aniline adsorbed on Si(100)-(2×1), with one NH2 and one H on each dimer, and every NH2 on the same side of the row (molecularly adsorbed at 0.85 per nm²) was studied in r2SCAN+rVV10, where its shortest hydrogen bond (N-H···N, from the adsorbate's H to the acceptor) equals 2.32 Å and its largest change in C-N bond length on adsorption equals -0.011 Å.
Within r2SCAN+rVV10, NEtMe2 adsorbed on α-cristobalite SiO2(101) with 4.9 single silanols per nm² (coverage 0.61 per nm², intact) is found to have a shortest hydrogen bond (O-H···N, from the surface's H to the acceptor) of 1.52 Å and a largest change in C-N bond length on adsorption of 0.015 Å.
SiH3(NMe2) adsorbed on β-Si3N4(0001) with 6.0 NH2 and 6.0 NH per nm² (molecularly adsorbed at 0.67 per nm²) was studied in r2SCAN+rVV10, where its shortest hydrogen bond (N-H···N, from the surface's H to the acceptor) equals 2.20 Å and its largest change in Si-H bond length on adsorption equals 0.011 Å.
Within r2SCAN+rVV10, HCOOH/θ-TaN(0001) with a full monolayer of NH on the next-layer N positions (molecularly adsorbed at 1.12 per nm²) (remark: an idealized termination) is found to have a shortest hydrogen bond (O-H···N, from the adsorbate's H to the acceptor) of 2.06 Å, a largest change in O-H bond length on adsorption of 0.025 Å, a largest change in C-O bond length on adsorption of -0.016 Å and a largest change in C-H bond length on adsorption of 0.002 Å.
NH₃ adsorbed on TiN(111) with a full monolayer of O at the next N lattice sites and 1/3 ML H bonded to the O (molecularly adsorbed at 1.08 per nm²) was studied in r2SCAN+rVV10 (remark: an idealized termination), where its shortest hydrogen bond (O-H···N, from the surface's H to the acceptor) equals 1.57 Å and its largest change in N-H bond length on adsorption equals 0.003 Å.
imidazole adsorbed on amorphous Si2N2O with 1.7 NH2, 3.4 OH and 3.4 NH per nm² (molecularly adsorbed at 0.85 per nm²) was studied in r2SCAN+rVV10 (remark: one small patch, and a learned potential made the glass; the surface is metastable, as it has a lower form), where its shortest hydrogen bond (O-H···N, from the surface's H to the acceptor) equals 1.77 Å, its largest change in N-H bond length on adsorption equals 0.015 Å and its largest change in C-N bond length on adsorption equals -0.015 Å.
adsorption system of CO₂ on hydroxylated Al₂O₃(0001) (α phase), 15.3 bridging OH nm^-2 (molecularly adsorbed at 0.73 per nm²) was studied in r2SCAN+rVV10, where its shortest hydrogen bond (O-H···O, from the surface's H to the acceptor) equals 2.23 Å and its largest change in C-O bond length on adsorption equals 0.003 Å.
Within r2SCAN+rVV10, Cr(CO)₆ adsorbed on the hydroxylated anatase TiO₂ (001) surface (4.7 terminal OH nm⁻²) (molecularly adsorbed at 0.78 per nm²) (remark: the real surface's reconstruction is left out) is found to have a shortest hydrogen bond (O-H···O, from the surface's H to the acceptor) of 2.19 Å and a largest change in Cr-C bond length on adsorption of 0.011 Å.
SiH2(NEt2)2 adsorbed on hydroxylated rutile SnO2(110), with 4.7 terminal OH and 4.7 bridging OH per nm² (molecularly adsorbed at 0.58 per nm²) was studied in r2SCAN+rVV10 (remark: the gap nearly closes, so it's sensitive to the cell and method; at best metastable, as a reacted form is lower in r2SCAN+rVV10), where its shortest hydrogen bond (O-H···N, from the surface's H to the acceptor) equals 1.83 Å, its largest change in Si-N bond length on adsorption equals 0.048 Å, its largest change in C-N bond length on adsorption equals 0.024 Å and its largest change in Si-H bond length on adsorption equals -0.010 Å.
acetic acid adsorbed on Si0.5Ge0.5(100)-(2×1), with one Cl on each dimer atom (molecularly adsorbed at 0.82 per nm²) was studied in r2SCAN+rVV10 (remark: one random arrangement of the alloy), where its shortest hydrogen bond (O-H···Cl, from the adsorbate's H to the acceptor) equals 2.49 Å, its largest change in C-O bond length on adsorption equals -0.023 Å, its largest change in C-H bond length on adsorption equals -0.007 Å and its largest change in C-C bond length on adsorption equals -0.004 Å.
H2S adsorbed on GaN(10-10), with one OH on each top Ga and one H on each top N (coverage 1.01 per nm², intact) was studied in r2SCAN+rVV10, where its shortest hydrogen bond (S-H···O, from the adsorbate's H to the acceptor) equals 2.03 Å and its largest change in S-H bond length on adsorption equals 0.019 Å.
H₂S on Ge(100)(2×1) with a single SH and a single H on each dimer, the SH groups aligned on one side of the row (molecularly adsorbed at 0.78 per nm²) was studied in r2SCAN+rVV10, where its shortest hydrogen bond (S-H···S, from the adsorbate's H to the acceptor) equals 2.63 Å and its largest change in S-H bond length on adsorption equals 0.007 Å.
Within r2SCAN+rVV10, H2O2 adsorbed on a free monolayer of MoS2, with one top S in 16 missing (coverage 0.72 per nm², intact) (remark: at best metastable, as a reacted form is lower in r2SCAN+rVV10) is found to have a shortest hydrogen bond (O-H···S, from the adsorbate's H to the acceptor) of 2.60 Å, a largest change in O-H bond length on adsorption of 0.005 Å and a largest change in O-O bond length on adsorption of 0.001 Å.
SiH3(NMe2) adsorbed on hydroxylated wurtzite ZnO(10-10), with 3.0 terminal OH, 3.0 bridging OH and 3.0 H2O per nm² (molecularly adsorbed at 0.75 per nm²) was studied in r2SCAN+rVV10 (remark: at best metastable, as a reacted form is lower in r2SCAN+rVV10), where its shortest hydrogen bond (O-H···N, from the surface's H to the acceptor) equals 2.01 Å, its largest change in Si-N bond length on adsorption equals 0.019 Å and its largest change in C-N bond length on adsorption equals 0.011 Å.
pyrrole adsorbed on bare α-MoO3(010) (coverage 0.77 per nm², intact) was studied in r2SCAN+rVV10 (remark: the gap nearly closes, so it's sensitive to the cell and method), where its shortest hydrogen bond (N-H···O, from the adsorbate's H to the acceptor) equals 2.09 Å and its largest change in C-C bond length on adsorption equals 0.019 Å.
Within r2SCAN+rVV10, H₂S on the AlN(0001) surface with 3/4 ML NH₂ and 1/4 ML NH₃ on the top Al atoms (molecularly adsorbed at 1.00 per nm²) (remark: the slab has an unscreened polarization field) is found to have a shortest hydrogen bond (S-H···N, from the adsorbate's H to the acceptor) of 2.15 Å and a largest change in S-H bond length on adsorption of 0.020 Å.
Within r2SCAN+rVV10, pyrrole adsorbed on 4H-SiC(0001), with one OH on each top Si atom (molecularly adsorbed at 1.02 per nm²) (remark: an idealized termination) is found to have a shortest hydrogen bond (O-H···N, from the surface's H to the acceptor) of 2.23 Å.